First-principles data

rupture of the Si-O bond between SiF<sub>3</sub> and OAl(OH)<sub>3</sub> in the monoanionic Al silicate cluster by HF in water, 3 extra explicit H2O, [etchant] = 1 M, associative pathway
functional: PBE0-D3(BJ)/SMD//B3LYP-D4
remark: this method missed its lab check; includes the metal's uptake of water; the metal may hold too few waters; forms with a further bridge, which can be much lower, were left out
Gibbs free energy of the third intermediate (adduct) relative to the separated reactants at 25 °C: -5.1 kJ/mol
ΔG of adduct intermediate IM4 with respect to the separate reactants at 25 °C: 0.8 kJ/mol
Gibbs free energy of the fifth transition state (Si–O bond cleavage) relative to the separated reactants at 25 °C: 24.8 kJ/mol
Gibbs free energy of the product complex relative to the separated reactants at 25 °C: 2.4 kJ/mol

tetragonal PbTiO<sub>3</sub>, Li substituting for Ti (Li<sub>Ti</sub>)
functional: r2SCAN
remark: this charge state isn't settled
Bader charge of the Li atom in charge state -3: 0.90 e

rearranged form of bare monoclinic ZrO2(001), after replacing 11.2 O per nm² by 2 F each, reaction O(surface) + 2 HF(g) → 2 F(surface) + H2O(g), 1.07 nm² cell
functional: HSE06//r²SCAN+rVV10
remark: not checked against measurements; a rebuilt layer, which a real surface needn't reach
avg. reaction energy, zero to current coverage: -1.68 eV
avg. reaction energy, initial coverage 8.4 nm⁻², final coverage as stated: -1.29 eV

nonpolar orthorhombic Pbcn Hf<sub>0.5</sub>Zr<sub>0.5</sub>O<sub>2</sub> co-doped with 6.25% La on the cation sublattice and 3.12% Cl on the anion sublattice, unstressed, disorder represented by a single Hf<sub>15</sub>Zr<sub>15</sub>La<sub>2</sub>O<sub>62</sub>Cl<sub>2</sub> quasirandom cell
functional: PBEsol
remark: not checked against measurements
ΔE relative to the polar Pca2_1 phase: 38.7 meV per formula unit

Mo((CH3)3CN)2(N(CH3)2)2 adsorbed on Mo(321) precovered with 5.4 Si per nm², A = 1.67 nm²
functional: rev-vdW-DF2
shortest Mo(adsorbate)–Mo(surface) bond length: 2.59 Å
shortest Mo–Si bond length between adsorbate and surface: 2.91 Å
shortest N–Si bond length between adsorbate and surface: 1.79 Å
shortest N–Mo bond length between adsorbate and surface: 2.08 Å
length of the longest C-C bond within the adsorbed species: 1.56 Å
maximum Mo-N bond length within the adsorbate: 2.39 Å

cubic NbC (space group Fm-3m), Ir substituting for Nb (Ir<sub>Nb</sub>), rich limits from the elemental reference phases or the onset of spontaneous vacancy formation, neglecting secondary compound phases
functional: optB86b-vdW on r²SCAN geometries
remark: not checked against measurements
defect formation energy of dissolved Ir, Nb-rich chemical potentials, bulk Ir reference: 2.94 eV
defect formation energy of dissolved Ir, C-rich chemical potentials, bulk Ir reference: 2.81 eV

β-Si3N4(0001) with 6.0 NH2 and 6.0 NH per nm², band of the antisymmetric N-H stretch of weakly hydrogen-bonded NH2 bonded to Si (the lower in wavenumber of 2 such; 2 modes per cell) at the reacting site after the step N-H* + HfI4 → N-HfI3* + HI, 1.5 nm² cell
functional: rev-vdW-DF2
remark: not checked against measurements; the product may have lower forms
IR intensity per cell with the field normal to the surface: 0.9 km/mol

pristine (001) facet of anatase TiO<sub>2</sub>, etch step *Ti + *OH + HBr(g) → *Ti-Br + H2O(g) (HBr turning OH into H2O; once the site has reacted with 1 HBr), cell area 1.28 nm²
functional: RPBE//r²SCAN+rVV10
remark: not checked against measurements; the surface is metastable, as it has a lower form
reaction energy ΔE = E(separated products) − E(separated reactants): 0.06 eV

near-interface H interstitial at Al<sub>2</sub>SiO<sub>5</sub> on GaN(0001), in the GaN layer, 1.8 Å from its Ga-polar (0001) boundary with Al<sub>2</sub>SiO<sub>5</sub> (interface 1), +1 state bonded to 1 N, -1 state to 1 Ga
functional: TASK
remark: one site in one model; shallow levels aren't counted; its depth differs with its charge
stable charge state at the VBM of GaN: 1 e
most stable defect charge when the Fermi energy is at the bottom of the GaN conduction band: -1 e

α-cristobalite SiO<sub>2</sub>(101) with a single-silanol density of 4.9 nm⁻², gain peak (mostly the O-H stretch of weakly hydrogen-bonded OH bonded to Si; the 3rd highest in wavenumber of 3 such) in the infrared difference spectrum (after less before, reacting groups only, field normal to the surface, 20 cm-1 line width) of the step O-H* + MoOCl4 → O-MoOCl3* + HCl, simulation cell of 1.6 nm²
functional: r²SCAN+rVV10
remark: not checked against measurements; the product may have lower forms
per-cell gain in infrared absorption intensity, given as that of one equally tall line: 16 km/mol

HCOOH* → HCO* + OH* on CH<sub>2</sub>CHCHCH<sub>2</sub>/Ru(0001) (CH<sub>2</sub>CHCHCH<sub>2</sub> precoverage = 2.0 nm⁻²), A = 1.02 nm²
functional: harmonic transition-state theory on optB88-vdW//rev-vdW-DF2
remark: the same calculation in rev-vdW-DF2 missed its lab check on clean surfaces' barriers; any barrier to entering the layer is left out
log10 of the reactive uptake coefficient at 300 °C, excluding site blocking by the layer: 0.0

cubic RuAl (space group Pm-3m), solute Ga atoms, rich limits from the elemental reference phases or the onset of spontaneous vacancy formation, neglecting secondary compound phases
functional: optB86b-vdW on r²SCAN geometries
remark: the same calculation in r2SCAN missed its lab check; this route is in doubt
Ru-rich equilibrium activation enthalpy of diffusion via V_Ru, with its most stable site as the zero of energy: 4.81 eV
equilibrium E<sub>a</sub> for Al-vacancy-assisted diffusion from the ground-state site, Ru-rich: 5.34 eV
equilibrium E<sub>a</sub> for Ru-vacancy-assisted diffusion from the ground-state site, Al-rich: 2.54 eV
Al-rich equilibrium activation enthalpy of diffusion via V_Al, with its most stable site as the zero of energy: 8.10 eV

tetragonal NbAl<sub>3</sub> (space group I4/mmm), interstitial N diffusion
functional: r²SCAN+rVV10 on rescaled r²SCAN geometries
remark: not checked against measurements
diffusion barrier in the (001) plane without zero-point correction: 1.23 eV
energy barrier to diffusion parallel to the (001) plane with zero-point vibrational energy from r2SCAN: 1.22 eV

amorphous SiO2 on amorphous InGaZnO4, In atom (bonded to 4 O at 2.08 to 2.14 Å and 1 Cl at 2.57 Å; bonded to the added Cl; 0.6 Å into the amorphous InGaZnO4 from the interface) at an O vacancy with added Cl (charge +1; 1.5 Å into the amorphous InGaZnO4 from the interface) in a stack
functional: PBEsol ΔSCF on HSE06 geometries
remark: atoms' shifts narrowly missed their lab check; one small model of the interface; a final state kept from drawing electrons into an empty level
In 3d CLS vs. the same atom with the defect absent: 0.74 eV
In 3d core-level shift in the initial-state approximation, with respect to the same atom in the absence of the defect: 0.84 eV
final-state contribution to the In 3d core-level shift relative to the same atom without the defect: -0.10 eV

α-Al2O3 (space group R-3c), Hf on Al's site next to Mg on Al's site, charge -1, spin 1/2, about C3 symmetry, nucleus: Mg with 6 O at 1.96 to 2.13 Å, part of the defect, 2.78 Å from the atom with the most spin
functional: r²SCAN on HSE06 geometries
magnesium-25 quadrupole coupling constant eQV_zz/h: 4.08 MHz
Voronoi spin population of the atom: 0.013 electrons

wurtzite ZnO (space group P63mc), Ru on Zn's site, net spin 4 μB at charge +2 and 5 μB at charge +1, in a metastable form at charge +2
functional: DD-r²SCAN + one-dimensional multiphonon theory with HSE06 coupling
remark: a lower electronic state was found; one vibration describes it poorly; other routes probably dominate; near or past the s-wave limit, so it only shows fast capture; such values missed their lab check badly, and real capture can be far faster
electron capture cross-section σ<sub>n</sub> at 300 K via direct multiphonon emission, defect charge q = +2 before capture: 2.1e-13 cm²

a-In-Al-Zn-O (In:Al:Zn = 3:1:2) containing an H_i defect, hydroxyl on Al and In (O–metal distances 1.78 and 2.18 Å in that order), charge -1, closest O to H outside the hydroxyl at 1.67 Å
functional: r2SCAN
remark: a learned potential made the glass; this method's wavenumbers just missed their lab check
calculated harmonic O-H stretch frequency: 3032 1/cm
O–H bond distance: 0.999 Å
Bader charge of H: 0.60 e

surface reaction Al(CH<sub>3</sub>)<sub>3</sub>I* → Al(CH<sub>3</sub>)<sub>2</sub>I* + CH<sub>3</sub>* over Al-terminated D0_23-ZrAl<sub>3</sub>(110)
functional: optB88-vdW//rev-vdW-DF2
remark: this method puts whole depositions too far uphill; an adsorbate has partly split
surface reaction energy ΔE, each adsorbate in its own cell: -0.31 eV

Ge, S–Sn defect pair (S<sub>Ge</sub>–Sn<sub>Ge</sub>), lowest-energy configuration for each charge state
functional: HSE06
algebraically smallest eigenvalue of P<sub>ij</sub>, the elastic dipole tensor, in the +2 charge state with E<sub>F</sub> at the valence-band edge (positive if the crystal expands): 5.6 eV
intermediate principal value of the elastic dipole tensor (positive = expansive) for charge state +2, Fermi level at the VBM: 6.5 eV
largest eigenvalue of the defect force-dipole tensor at charge +2, with the Fermi level at the valence band edge (positive when the defect expands the lattice): 6.5 eV

antipolar orthorhombic (Pbca) HfO2 with Ba on 6.25% of the cation sites and Mo on 6.25% of the cation sites, stress-free, one quasi-random Hf28Ba2Mo2O64 cell
functional: HSE06 on r²SCAN+rVV10 geometries
remark: not checked against measurements
highest occupied state relative to that of the ferroelectric Pca2_1 phase (anion alignment): 0.24 eV
conduction-band-minimum shift from the polar Pca21 phase's value, anion-aligned: -0.16 eV

Si<sub>3</sub>H<sub>8</sub>* on Si-terminated C54-TiSi<sub>2</sub>(111) precovered by I* at 5.9 nm⁻², A = 1.36 nm²
functional: optB88-vdW//rev-vdW-DF2
remark: the same calculation in rev-vdW-DF2 missed its lab check on clean surfaces; it may split as it lands; an adsorbed state may be short-lived; the layer has a lower arrangement that the search missed; it binds differently on the clean surface
coverage-induced change in adsorption energy from the clean surface (positive if weaker): 0.05 eV

heterobilayer with HfS<sub>2</sub> on top of polar CuGaP<sub>2</sub>Se<sub>6</sub>, √3×√3-on-1×1 heterostructure, rotation angle θ = 30°, misfit strain in the polar layer, which is polarized toward the HfS<sub>2</sub> on its Cu-containing side
functional: optB86b-vdW
remark: not checked against measurements; the polarity is only the starting one, as the polar layer doesn't keep both
E<sub>v</sub> vs. top-surface vacuum level: -5.515 eV
E<sub>CBM</sub> − E<sub>vac</sub> (top side): -5.309 eV

Sb_2 cluster on the bare (0001) surface of θ-TaN with Ta as the outermost layer, most stable isomer not lying flat on the surface
functional: PBEsol
minimum Sb–Sb distance within the cluster: 2.66 Å
nearest-neighbor distance to a surface Ta atom: 2.77 Å
cluster net charge from Bader analysis: -0.46 e
Hirshfeld-partitioned net spin moment on the supported cluster: 1.3 Bohr magnetons
E<sub>adh</sub>, frozen free-cluster reference (positive = bound): 3.09 eV

clean Al(111) surface, C atom (bonded to 3 H and N; one of 4 alike) of intact adsorbed SiMe2(NMe2)2, adsorbate coverage of 0.91 per nm²
functional: PBEsol ΔSCF on r²SCAN+rVV10 geometries
remark: its lab check passed, but had no case like this; the hole is probably overscreened in this small cell
binding energy of the C 1s photoemission line (zero at the Fermi level, calibrated using one measured line): 286.31 eV